Simulation summary

- reaction SiI3OCH(CH2N(CH3)2)(CH3)* → dmap* + SiI3* on Ni/Si-terminated NiSi(010) (axes b < a < c), dmap: 1-dimethylamino-2-propoxide: harmonic transition-state theory on RPBE//rev-vdW-DF2 (remark: the surface itself rearranges; the path may rise further; it probably has a faster way to split; may include a sideways shift of the top layer, which this method favours; only an estimate, as no saddle converged) decadic logarithm of the forward rate coefficient in s⁻¹ at 200 °C 3.6, decadic logarithm of the forward rate coefficient in s⁻¹ at 300 °C 5.2, decadic logarithm of the forward rate coefficient in s⁻¹ at 400 °C 6.3
- reaction Ru(cymene)(tmm)* → Ru(cymene)* + tmm* on Ru(0001) precovered with 3.8 NH per nm², 1.59 nm² cell, cymene: p-cymene, tmm: trimethylenemethane: harmonic transition-state theory on RPBE//rev-vdW-DF2 (remark: the path may rise further; only an estimate, as no saddle converged; may be too fast, as any rise to the separated fragments isn't counted; the reactant is unbound in this method, so this means little) decadic logarithm of the forward rate coefficient in s⁻¹ at 200 °C 4.1, decadic logarithm of the forward rate coefficient in s⁻¹ at 300 °C 5.7, decadic logarithm of the forward rate coefficient in s⁻¹ at 400 °C 6.8
- decomposition of adsorbed SiH3N(C(CH3)(NCH(CH3)2))(CH(CH3)2) to adsorbed SiH2N(C(CH3)(NCH(CH3)2))(CH(CH3)2) and adsorbed H on Cu(111): harmonic transition-state theory on r2SCAN+rVV10//rev-vdW-DF2 (remark: the same calculation in rev-vdW-DF2 missed its lab check on barriers; a lower, chelated state may have been missed) decadic logarithm of the forward rate coefficient in s⁻¹ at 200 °C 13.0, decadic logarithm of the forward rate coefficient in s⁻¹ at 300 °C 13.1, decadic logarithm of the forward rate coefficient in s⁻¹ at 400 °C 13.1
- surface reaction cyclo[CH2CH2CH2CH2CHCH](ads) → cyclo[CH2CH2CH2CHCHCH](ads) + H(ads) on Ir(100): harmonic transition-state theory on RPBE//rev-vdW-DF2 decadic logarithm of the forward rate coefficient in s⁻¹ at 200 °C 9.6, decadic logarithm of the forward rate coefficient in s⁻¹ at 300 °C 10.2, decadic logarithm of the forward rate coefficient in s⁻¹ at 400 °C 10.5, log10 of the reverse reaction rate per site in s⁻¹ at unit coverages and 300 °C 6.4, base-10 logarithm of the reactive sticking coefficient at 300 °C -4.4
- CH3N(CH3)CH2CHN(CH3)CH3* → CH3N(CH3)CHCH2* + N(CH3)2* on Al-terminated NiAl(100): harmonic transition-state theory on RPBE//rev-vdW-DF2 decadic logarithm of the forward rate coefficient in s⁻¹ at 200 °C 7.1, decadic logarithm of the forward rate coefficient in s⁻¹ at 300 °C 8.3, decadic logarithm of the forward rate coefficient in s⁻¹ at 400 °C 9.2, log10 of the reverse reaction rate per site in s⁻¹ at unit coverages and 300 °C -8.0
- elementary step MoOCl4* → MoCl4* + O* on the Si termination of Mo3Si(110) at 14.8 nm⁻² H precoverage, in-plane cell area 1.35 nm²: harmonic transition-state theory on r2SCAN+rVV10//rev-vdW-DF2 (remark: the same calculation in rev-vdW-DF2 missed its lab check on clean surfaces' barriers; the layer rearranges into a higher form than its reference, and a lower one may exist; it may split as it lands; the saddle has no imaginary mode on a rigid slab; the saddle is mainly another motion than the bond's breaking; may be too fast, as any rise to the separated fragments isn't counted) decadic logarithm of the forward rate coefficient in s⁻¹ at 200 °C 3.7, decadic logarithm of the forward rate coefficient in s⁻¹ at 300 °C 5.2, decadic logarithm of the forward rate coefficient in s⁻¹ at 400 °C 6.2
- the reaction SiH2Cl2* → SiHCl2* + H* on Si-terminated TaSi2(10-12) precovered with 3.9 N(CH3)2 per nm², 1.53 nm² cell: harmonic transition-state theory on RPBE//rev-vdW-DF2 (remark: an adsorbed state may be short-lived; it may split as it lands; the layer rearranges into a higher form than its reference, and a lower one may exist; getting through the layer probably has a higher barrier; the reactant is unbound in this method, so this means little) decadic logarithm of the forward rate coefficient in s⁻¹ at 200 °C 1.1, decadic logarithm of the forward rate coefficient in s⁻¹ at 300 °C 2.8, decadic logarithm of the forward rate coefficient in s⁻¹ at 400 °C 4.0
- loss of one O atom from adsorbed MoO2I2 to the Mo(321) surface, leaving MoOI2* and O*, at a boron precoverage of 16.2 atoms per nm², in-plane cell area 1.11 nm²: harmonic transition-state theory on optB88-vdW//rev-vdW-DF2 (remark: the same calculation in rev-vdW-DF2 missed its lab check on clean surfaces' barriers; it may split as it lands; the saddle has no imaginary mode on a rigid slab; the surface itself rearranges; the search may have missed a lower arrangement of the layer; may be too fast, as any rise to the separated fragments isn't counted) decadic logarithm of the forward rate coefficient in s⁻¹ at 200 °C 3.8, decadic logarithm of the forward rate coefficient in s⁻¹ at 300 °C 5.3, decadic logarithm of the forward rate coefficient in s⁻¹ at 400 °C 6.4
- dissociation of adsorbed Si2Cl6 into adsorbed SiCl2SiCl3 and adsorbed Cl on Ni-terminated δ-Ni2Si(100), axes ordered b < a < c, at a PF3 precoverage of 1.9 nm⁻², in-plane cell area 1.05 nm²: harmonic transition-state theory on RPBE//rev-vdW-DF2 (remark: may be too fast, as any rise to the separated fragments isn't counted; the reactant is unbound in this method, so this means little) decadic logarithm of the forward rate coefficient in s⁻¹ at 200 °C 6.0, decadic logarithm of the forward rate coefficient in s⁻¹ at 300 °C 7.1, decadic logarithm of the forward rate coefficient in s⁻¹ at 400 °C 7.8
- the reaction Zr(CH3CH(CH2)CH3)I3* + H* → ZrI3* + CH3CH(CH3)CH3* on Al-terminated D023-ZrAl3(110): harmonic transition-state theory on RPBE//rev-vdW-DF2 log10 of the forward rate constant in s⁻¹ at 200 °C, per site at unit coverages 7.6, log10 of the forward rate constant in s⁻¹ at 300 °C, per site at unit coverages 8.6, log10 of the forward rate constant in s⁻¹ at 400 °C, per site at unit coverages 9.3, log10 of the reverse reaction rate per site in s⁻¹ at unit coverages and 300 °C 2.1
- MoO2Cl2(a) → MoO2Cl(a) + Cl(a) on Si-terminated t-MoSi2(112) predosed to a coverage of 5.6 I atoms/nm², in-plane cell area 1.24 nm²: harmonic transition-state theory on RPBE//rev-vdW-DF2 (remark: the surface itself rearranges; the layer rearranges into a higher form than its reference, and a lower one may exist; the search may have missed a lower arrangement of the layer; only an estimate, as no saddle converged; may be too fast, as any rise to the separated fragments isn't counted; further bonds break past the saddle; the reactant is unbound in this method, so this means little) decadic logarithm of the forward rate coefficient in s⁻¹ at 200 °C 7.7, decadic logarithm of the forward rate coefficient in s⁻¹ at 300 °C 8.6, decadic logarithm of the forward rate coefficient in s⁻¹ at 400 °C 9.2
- CHCHC* → CHC* + CH* on Si/Ti-terminated Ti5Si3(0001): harmonic transition-state theory on RPBE//rev-vdW-DF2 (remark: the program warned about an electronic state) decadic logarithm of the forward rate coefficient in s⁻¹ at 200 °C -0.7, decadic logarithm of the forward rate coefficient in s⁻¹ at 300 °C 1.7, decadic logarithm of the forward rate coefficient in s⁻¹ at 400 °C 3.3, log10 of the reverse reaction rate per site in s⁻¹ at unit coverages and 300 °C -6.2
- the reaction CN* → C* + N* on Co/Si-terminated CoSi2(110): harmonic transition-state theory on RPBE//rev-vdW-DF2 decadic logarithm of the forward rate coefficient in s⁻¹ at 200 °C -2.9, decadic logarithm of the forward rate coefficient in s⁻¹ at 300 °C -0.2, decadic logarithm of the forward rate coefficient in s⁻¹ at 400 °C 1.7, log10 of the reverse reaction rate per site in s⁻¹ at unit coverages and 300 °C 3.6
- the reaction SiH3N(CH3)2* → SiH2N(CH3)2* + H* on Si-terminated NbSi2(10-12) precovered with 13.7 Si per nm², 1.53 nm² cell: harmonic transition-state theory on rev-vdW-DF2 (remark: this method missed its lab check on clean surfaces' barriers; the surface itself rearranges; the layer has a lower arrangement that the search missed; the barrier may be too high, as the path starts above the reactants' lowest state; may be too fast, as any rise to the separated fragments isn't counted) decadic logarithm of the forward rate coefficient in s⁻¹ at 200 °C 4.4, decadic logarithm of the forward rate coefficient in s⁻¹ at 300 °C 6.0, decadic logarithm of the forward rate coefficient in s⁻¹ at 400 °C 7.0
- the reaction CH3C(O)CHC(CH2)O* → CH3CCHC(CH2)O* + O* on Al/Cu-terminated η2-CuAl(001) (axes b < c < a): harmonic transition-state theory on r2SCAN+rVV10//rev-vdW-DF2 (remark: the same calculation in rev-vdW-DF2 missed its lab check on barriers) decadic logarithm of the forward rate coefficient in s⁻¹ at 200 °C -1.5, decadic logarithm of the forward rate coefficient in s⁻¹ at 300 °C 0.9, decadic logarithm of the forward rate coefficient in s⁻¹ at 400 °C 2.5, log10 of the reverse reaction rate per site in s⁻¹ at unit coverages and 300 °C 0.8
- surface reaction CHCHCCHCHC_ads → CHCCHCHC_ads + CH_ads over Pt(111): harmonic transition-state theory on rev-vdW-DF2 (remark: this method missed its lab check on barriers) decadic logarithm of the forward rate coefficient in s⁻¹ at 200 °C 2.7, decadic logarithm of the forward rate coefficient in s⁻¹ at 300 °C 4.5, decadic logarithm of the forward rate coefficient in s⁻¹ at 400 °C 5.8, log10 of the reverse reaction rate per site in s⁻¹ at unit coverages and 300 °C 1.9
- the reaction Al(CH3)2Cl* → Al(CH3)Cl* + CH3* on Al-terminated γ-TiAl(110) precovered with 6.6 I per nm², 1.37 nm² cell: harmonic transition-state theory on r2SCAN+rVV10//rev-vdW-DF2 (remark: the same calculation in rev-vdW-DF2 missed its lab check on clean surfaces' barriers; the surface itself rearranges; the layer rearranges into a higher form than its reference, and a lower one may exist; an adsorbed state may be short-lived; the saddle has no imaginary mode on a rigid slab; may include a further rebuilding of the surface; the slab's lower magnetic state isn't used; may be too fast, as any rise to the separated fragments isn't counted) decadic logarithm of the forward rate coefficient in s⁻¹ at 200 °C -7.6, decadic logarithm of the forward rate coefficient in s⁻¹ at 300 °C -4.5, decadic logarithm of the forward rate coefficient in s⁻¹ at 400 °C -2.2
- CH3CHNCH3_ads → CH3CNCH3_ads + H_ads on aluminum-terminated Ni2Al3(10-11): harmonic transition-state theory on r2SCAN+rVV10//rev-vdW-DF2 (remark: the same calculation in rev-vdW-DF2 missed its lab check on barriers) decadic logarithm of the forward rate coefficient in s⁻¹ at 200 °C 8.6, decadic logarithm of the forward rate coefficient in s⁻¹ at 300 °C 9.4, decadic logarithm of the forward rate coefficient in s⁻¹ at 400 °C 10.1, log10 of the reverse reaction rate per site in s⁻¹ at unit coverages and 300 °C 8.0, base-10 logarithm of the reactive sticking coefficient at 300 °C 0.0
- reaction Si2Cl6* → SiCl2SiCl3* + Cl* on Co/Si-terminated CoSi(100) precovered with 6.8 Cl per nm², in-plane cell area 1.17 nm²: harmonic transition-state theory on r2SCAN+rVV10//rev-vdW-DF2 (remark: the same calculation in rev-vdW-DF2 missed its lab check on clean surfaces' barriers; the slab's lower magnetic state isn't used; may be too fast, as any rise to the separated fragments isn't counted) decadic logarithm of the forward rate coefficient in s⁻¹ at 200 °C -15.0, decadic logarithm of the forward rate coefficient in s⁻¹ at 300 °C -10.5, decadic logarithm of the forward rate coefficient in s⁻¹ at 400 °C -7.3, base-10 logarithm of the reaction probability per incident gas molecule at 300 °C, if not blocked by the layer -23.4
- surface reaction CH3C(O)CHC(CH2)O* → CH3C(O)CHCCH2* + O* over PtSi(011), Si-terminated, axes b < a < c, with a preadsorbed Si density of 15.8 per nm², in-plane cell area 1.58 nm²: harmonic transition-state theory on rev-vdW-DF2 (remark: this method missed its lab check on clean surfaces' barriers; the surface itself rearranges; the layer rearranges into a higher form than its reference, and a lower one may exist; the search may have missed a lower arrangement of the layer; the barrier may be too low, as DFT didn't follow the whole path) decadic logarithm of the forward rate coefficient in s⁻¹ at 200 °C 7.0, decadic logarithm of the forward rate coefficient in s⁻¹ at 300 °C 8.2, decadic logarithm of the forward rate coefficient in s⁻¹ at 400 °C 9.0, log10 of the reverse reaction rate per site in s⁻¹ at unit coverages and 300 °C 1.4
- reaction Ir(acac)(CO)* → Ir(acac)* + CO* on Si-terminated IrSi(011) (axes b < a < c), acac: acetylacetonate: harmonic transition-state theory on optB88-vdW//rev-vdW-DF2 (remark: the same calculation in rev-vdW-DF2 missed its lab check on barriers) decadic logarithm of the forward rate coefficient in s⁻¹ at 200 °C -3.0, decadic logarithm of the forward rate coefficient in s⁻¹ at 300 °C -0.3, decadic logarithm of the forward rate coefficient in s⁻¹ at 400 °C 1.6
- the reaction AlH3(N(CH3)3)* → AlH2(N(CH3)3)* + H* on Al/Co-terminated CoAl(110) precovered with 6.6 CO per nm², 0.91 nm² cell: harmonic transition-state theory on RPBE//rev-vdW-DF2 (remark: the saddle has no imaginary mode on a rigid slab; may be too fast, as any rise to the separated fragments isn't counted) decadic logarithm of the forward rate coefficient in s⁻¹ at 200 °C 2.5, decadic logarithm of the forward rate coefficient in s⁻¹ at 300 °C 4.3, decadic logarithm of the forward rate coefficient in s⁻¹ at 400 °C 5.5, base-10 logarithm of the reaction probability per incident gas molecule at 300 °C, if not blocked by the layer -2.1
- reaction Hf(NH3)Cp2Cl2* → Hf(HCl)(NH2)Cp2Cl* on Hf/N-terminated HfN(100): harmonic transition-state theory on r2SCAN+rVV10//rev-vdW-DF2 (remark: the same calculation in rev-vdW-DF2 missed its lab check on barriers; the barrier may be far too high, as the path may not begin at the reactant's lowest pose; only an estimate, as no saddle converged) decadic logarithm of the forward rate coefficient in s⁻¹ at 200 °C -7.6, decadic logarithm of the forward rate coefficient in s⁻¹ at 300 °C -4.0, decadic logarithm of the forward rate coefficient in s⁻¹ at 400 °C -1.4
- the reaction Ni(acac)2* + O* → Ni(acac)* + CH3C(O)2CHC(CH3)O* on Ni(111), acac: acetylacetonate: harmonic transition-state theory on r2SCAN+rVV10//rev-vdW-DF2 (remark: the same calculation in rev-vdW-DF2 missed its lab check on barriers; its magnetic state may differ from rev-vdW-DF2's) log10 of the forward rate constant in s⁻¹ at 200 °C, per site at unit coverages -0.8, log10 of the forward rate constant in s⁻¹ at 300 °C, per site at unit coverages 1.9, log10 of the forward rate constant in s⁻¹ at 400 °C, per site at unit coverages 3.7
- dissociation of adsorbed Al(Me-amd)(C2H5) into adsorbed Al(C2H5) and adsorbed Me-amd on the Al/Ru-terminated (110) surface of RuAl, Me-amd: N,N'-dimethylacetamidinate: harmonic transition-state theory on rev-vdW-DF2 (remark: this method missed its lab check on barriers) decadic logarithm of the forward rate coefficient in s⁻¹ at 200 °C 7.7, decadic logarithm of the forward rate coefficient in s⁻¹ at 300 °C 8.3, decadic logarithm of the forward rate coefficient in s⁻¹ at 400 °C 8.7, log10 of the reverse reaction rate per site in s⁻¹ at unit coverages and 300 °C 8.4
- reaction Sc(acac)3* → Sc(acac)2* + acac* on Al/Sc-terminated Al3Sc(111) precovered with 1.5 acac per nm², 2.03 nm² cell, acac: acetylacetonate: harmonic transition-state theory on rev-vdW-DF2 (remark: this method missed its lab check on clean surfaces' barriers; the saddle has no imaginary mode on a rigid slab; DFT didn't follow the whole path; may be too fast, as any rise to the separated fragments isn't counted) decadic logarithm of the forward rate coefficient in s⁻¹ at 200 °C 2.5, decadic logarithm of the forward rate coefficient in s⁻¹ at 300 °C 4.4, decadic logarithm of the forward rate coefficient in s⁻¹ at 400 °C 5.6, base-10 logarithm of the reaction probability per incident gas molecule at 300 °C, if not blocked by the layer 0.0
- reaction Al(C2H5)2(EtCp)* → Al(C2H5)(EtCp)* + C2H5* on Al/Ir-terminated IrAl(110): harmonic transition-state theory on RPBE//rev-vdW-DF2 (remark: an adsorbate's ring lies on the surface, and has nearly left its metal) decadic logarithm of the forward rate coefficient in s⁻¹ at 200 °C 9.0, decadic logarithm of the forward rate coefficient in s⁻¹ at 300 °C 9.8, decadic logarithm of the forward rate coefficient in s⁻¹ at 400 °C 10.4, log10 of the reverse reaction rate per site in s⁻¹ at unit coverages and 300 °C 4.8
- TiI4* → TiI3* + I* step on Si-terminated C54-TiSi2(111) at an I precoverage of 5.9 nm⁻², in-plane cell area 1.36 nm²: harmonic transition-state theory on r2SCAN+rVV10//rev-vdW-DF2 (remark: the same calculation in rev-vdW-DF2 missed its lab check on clean surfaces' barriers; the layer has a lower arrangement that the search missed; the surface itself rearranges; only an estimate, as no saddle converged; may be too fast, as any rise to the separated fragments isn't counted) decadic logarithm of the forward rate coefficient in s⁻¹ at 200 °C -18.1, decadic logarithm of the forward rate coefficient in s⁻¹ at 300 °C -12.9, decadic logarithm of the forward rate coefficient in s⁻¹ at 400 °C -9.3, base-10 logarithm of the reaction probability per incident gas molecule at 300 °C, if not blocked by the layer -25.3
- reaction Cu(CH3)* + H* → Cu* + CH4* on Al/Cu-terminated θ-CuAl2(101): harmonic transition-state theory on optB88-vdW//rev-vdW-DF2 (remark: the same calculation in rev-vdW-DF2 missed its lab check on barriers) log10 of the forward rate constant in s⁻¹ at 200 °C, per site at unit coverages 1.1, log10 of the forward rate constant in s⁻¹ at 300 °C, per site at unit coverages 3.3, log10 of the forward rate constant in s⁻¹ at 400 °C, per site at unit coverages 4.9, log10 of the reverse reaction rate per site in s⁻¹ at unit coverages and 300 °C -2.5
- loss of one H atom from adsorbed RhH(PF3)4 to the Rh(111) surface, leaving Rh(PF3)4* and H*, at a PF3 precoverage of 1.9 per nm², in-plane cell area 1.57 nm²: harmonic transition-state theory on optB88-vdW//rev-vdW-DF2 (remark: the same calculation in rev-vdW-DF2 missed its lab check on clean surfaces' barriers; may be too fast, as any rise to the separated fragments isn't counted) decadic logarithm of the forward rate coefficient in s⁻¹ at 200 °C 12.0, decadic logarithm of the forward rate coefficient in s⁻¹ at 300 °C 12.2, decadic logarithm of the forward rate coefficient in s⁻¹ at 400 °C 12.4, base-10 logarithm of the reaction probability per incident gas molecule at 300 °C, if not blocked by the layer 0.0
- reaction MoCp2* → Mo(Cp)* + (Cp)* on Si-terminated Mo5Si3(110): harmonic transition-state theory on r2SCAN+rVV10//rev-vdW-DF2 (remark: the same calculation in rev-vdW-DF2 missed its lab check on barriers; the barrier may be far too high, as the path may not begin at the reactant's lowest pose; the saddle is mainly another motion than the bond's breaking) decadic logarithm of the forward rate coefficient in s⁻¹ at 200 °C 2.1, decadic logarithm of the forward rate coefficient in s⁻¹ at 300 °C 4.2, decadic logarithm of the forward rate coefficient in s⁻¹ at 400 °C 5.6, log10 of the reverse reaction rate per site in s⁻¹ at unit coverages and 300 °C -0.6